| crystal | case | theory | quadrupole coupling eQVzz/h of ⁶⁹Ga [MHz] | net spin on the atom (in its Voronoi cell) [electrons] |
|---|---|---|---|---|
| GaN | (V_Ga–As_N) defect complex, charge -2, spin 1/2, about Cs symmetry, nucleus: Ga with 4 N at 1.87 to 1.98 Å, 3.09 Å from the atom with the most spin, mean of 3 alike | PBEsol on HSE06 geometries | -23.1 | 0.000 |